DFT-HSE06 predicts that the Mg–F complex (Mg_Al–F_O) in alpha-aluminium oxide (R-3c, no. 167) (charge +1, spin 1/2, about C1 symmetry, nucleus: Al with 6 O at 1.83 to 1.98 Å, 1.88 Å from the atom with the most spin) (remark: HSE06, which gave the structure, may spread the hole too far; the isotropic part lacks core polarization) has a principal ²⁷Al hyperfine coupling of smallest magnitude of -20.2 MHz, an intermediate-magnitude principal value of the ²⁷Al hyperfine tensor of -22.7 MHz and a ²⁷Al principal hyperfine constant Aii (largest in magnitude) of -23.2 MHz.
DFT-HSE06 predicts that the vacancy–Sc complex (Vac_N–Sc_Al) in 2H-aluminum nitride (charge 0, spin 1/2, about Cs symmetry, nucleus: Al with 4 N at 1.87 to 1.90 Å, 5.35 Å from the atom with the most spin, mean of 2 alike) (remark: the isotropic part lacks core polarization) has a principal ²⁷Al hyperfine coupling of smallest magnitude of 21.1 MHz, an intermediate-magnitude principal value of the ²⁷Al hyperfine tensor of 21.2 MHz and a ²⁷Al principal hyperfine constant Aii (largest in magnitude) of 26.0 MHz.